Simulation summary

[r²SCAN+rVV10 on rescaled rev-vdW-DF2 geometries] Ru substituting for one Ta atom at a depth of 4.2 Å in Si-terminated TaSi₂(10-12) (remark: the same calculation in rev-vdW-DF2 missed its lab check on pure metals): substitution energy (Ru taken from solid Ru, Ta returned to solid Ta) = 0.75 eV
[RPA@PBEsol//r²SCAN+rVV10] HCl/a-SiO₂ with 4.1 surface Si-CH₃ groups per nm², molecular adsorption, coverage 0.69 nm⁻² (remark: not checked against measurements; one small patch, and a learned potential made the glass): adsorption energy (negative if bound) = -0.27 eV